Cu-Zn compound Cu4Zn3 in I4/mmm by r2SCAN -> Cu–Cu nearest-neighbor distance 2.49 Å, shortest Cu–Zn distance 2.51 Å
VMn5Ru6 in Cmmm by r2SCAN -> compression modulus 214 GPa